Computed values

[vdW-DF-cx] gallium vanadium carbide (GaVC2) [R3m], hafnium incorporated on the vanadium sublattice (Hf_{V}), substituted fraction x = 1/7 (remark: doubtful: it includes the strain energy of another functional's geometry): substitutional energy = -0.08 eV
[PET-OMat-S (machine-learned potential)] ordered GaAs0.875Sb0.125 [Cm], zinc incorporated on the gallium sublattice (Zn_{Ga}) (site 4 of 8), substituted fraction x = 1/24: substitutional energy = 0.38 eV
[PET-OMAD-S+D3(BJ) (machine-learned potential)] TeSe [P3221], antimony incorporated on the selenium sublattice (Sb_{Se}), +1.6% biaxial strain in the (0001) plane, 1/12 doping: substitutional energy = -0.18 eV
[PBEsol] GaTa2C MAX phase, nitrogen incorporated on the carbon sublattice (N_{C}), substituted fraction x = 1/8 (remark: doubtful): substitutional energy = -0.57 eV
[PBE] SnGe2SiO8 [C2], bismuth incorporated on the germanium sublattice (Bi_{Ge}), substituted fraction x = 1/4 (remark: doubtful: it includes the strain energy of another functional's geometry): substitutional energy = 3.03 eV
[PBE] B2NP [Cm], oxygen incorporated on the nitrogen sublattice (O_{N}) (site 2 of 3), substituted fraction x = 1/6: substitutional energy = -0.42 eV
[PBE] zirconium arsenide (ZrAs2) [Pnma], bismuth incorporated on the arsenic sublattice (Bi_{As}) (7-fold site), substituted fraction x = 1/16: substitutional energy = 1.34 eV
[SevenNet-0 (machine-learned potential)] NaIO2F2 [Cmcm], lead incorporated on the sodium sublattice (Pb_{Na}), substituted fraction x = 1/4: substitutional energy = 1.17 eV
[PET-OMat-S (machine-learned potential)] zirconium molybdenum nitride (ZrMoN2) [P3m1], lead incorporated on the zirconium sublattice (Pb_{Zr}), substituted fraction x = 1/9: substitutional energy = 4.51 eV
[PET-OMat-S (machine-learned potential)] Mg2Hg intermetallic [Pnma], lead incorporated on the mercury sublattice (Pb_{Hg}), substituted fraction x = 1/8: substitutional energy = 0.54 eV
[r2SCAN+D3(BJ)] ordered GaSe0.5S0.5 [P3m1], tellurium incorporated on the sulfur sublattice (Te_{S}) (site 1 of 2), substituted fraction x = 1/8 (remark: doubtful: it includes the strain energy of another functional's geometry): substitutional energy = 0.95 eV
[PBE] magnesium silver copper arsenide (Mg2AgCuAs2) [P-4m2], lead incorporated on the arsenic sublattice (Pb_{As}), substituted fraction x = 1/8: substitutional energy = 1.37 eV
[r²SCAN] LiAg7 [Fm-3m], Au substituting for Ag (next to 12 Ag), 1 in 28: substitutional energy = -0.24 eV
[PET-OMat-S+D3(BJ) (machine-learned potential)] Hf2ZrS5Se [P3m1], Cl substituting for Se, 1 in 4: substitutional energy = -0.98 eV
[PBE] Si2CGe [P3m1], nitrogen incorporated on the carbon sublattice (N_{C}), substituted fraction x = 1/9 (remark: doubtful: it includes the strain energy of another functional's geometry): substitutional energy = -0.02 eV
[rVV10] MoWSTe3 [P3m1], bismuth incorporated on the molybdenum sublattice (Bi_{Mo}), substituted fraction x = 1/4: substitutional energy = 3.17 eV
[r²SCAN] magnesium antimonide (Mg3Sb2) [P-3m1], gallium incorporated on the magnesium sublattice (Ga_{Mg}) (7-fold site), substituted fraction x = 1/27 (remark: doubtful): substitutional energy = 1.27 eV
[PBE] tetragonal rutile SnO2, indium incorporated on the tin sublattice (In_{Sn}), substituted fraction x = 1/8: substitutional energy = 2.13 eV
[LDA] Ga2In2P3As [R3m], selenium incorporated on the phosphorus sublattice (Se_{P}) (next to 3 Ga and 1 In), substituted fraction x = 1/12 (remark: doubtful: it includes the strain energy of another functional's geometry): substitutional energy = 0.14 eV
[PBE+D3(BJ)] NbW3S8 [Pmm2], P substituting for S (site 3 of 4), 1 in 16: substitutional energy = 1.86 eV
[PBE+D3] Ga4TeSe2S [P3m1], nitrogen incorporated on the sulfur sublattice (N_{S}), substituted fraction x = 1/4 (remark: doubtful: it includes the strain energy of another functional's geometry): substitutional energy = 2.59 eV
[SevenNet-0 (machine-learned potential)] magnesium gallium oxide (MgGa2O4) [I41/amd], lithium incorporated on the magnesium sublattice (Li_{Mg}), substituted fraction x = 1/4: substitutional energy = 2.86 eV
[PBEsol] rutile TiO2, tungsten incorporated on the titanium sublattice (W_{Ti}), substituted fraction x = 1/8 (remark: doubtful): substitutional energy = 3.66 eV
[LDA] In2GaN3 [P3m1], Hg substituting for Ga (site 1 of 2), 1 in 6: substitutional energy = 3.78 eV
[PW91] ordered Ge0.5Si2.5N4 [R-3m], antimony incorporated on the silicon sublattice (Sb_{Si}) (4-fold site), substituted fraction x = 1/20 (remark: doubtful: it includes the strain energy of another functional's geometry): substitutional energy = 6.07 eV
[r²SCAN] wurtzite GaAs [P63mc], Ge substituting for Ga, 1 in 24 (remark: doubtful: it includes the strain energy of another functional's geometry): substitutional energy = 1.62 eV
[PET-OMat-S (machine-learned potential)] HgCdSTe [R3m], bismuth incorporated on the tellurium sublattice (Bi_{Te}), substituted fraction x = 1/7: substitutional energy = 1.65 eV
[MACE-MPA-0 (machine-learned potential)] indium aluminum antimonide (In2AlSb3) [I-4m2], lead incorporated on the aluminum sublattice (Pb_{Al}), substituted fraction x = 1/5: substitutional energy = 0.58 eV
[SevenNet-l3i5+D3(BJ) (machine-learned potential)] ordered MoS0.5Se1.5 [P3m1], iodine incorporated on the sulfur sublattice (I_{S}) (site 2 of 2), substituted fraction x = 1/6: substitutional energy = 1.02 eV
[PET-MAD-S 1.6 (machine-learned potential)] SnMo6S8 Chevrel phase, bromine incorporated on the sulfur sublattice (Br_{S}) (3-fold site), substituted fraction x = 1/16: substitutional energy = 0.22 eV
[PBE] cobalt sulfide (Co9S8) [I4/mmm], phosphorus incorporated on the sulfur sublattice (P_{S}) (4-fold site), substituted fraction x = 1/16: substitutional energy = 0.43 eV
[LDA] ordered InSe0.5S0.5 [Pm], arsenic incorporated on the sulfur sublattice (As_{S}) (site 2 of 2), substituted fraction x = 1/8 (remark: doubtful: it includes the strain energy of another functional's geometry): substitutional energy = 1.69 eV